Computed values

PBE0-D3(BJ) gives the gas-phase reaction Si(NHiPr)(NMe2)3 → SiH(NMe2)3 + HN=CMe2 a magnitude of the transition state's imaginary frequency of 465 cm-1, a C-H distance in the transition state (breaking bond) of 1.946 Å, a Si-N distance in the transition state (breaking bond) of 1.939 Å and a Si-H distance in the transition state (forming bond) of 1.638 Å.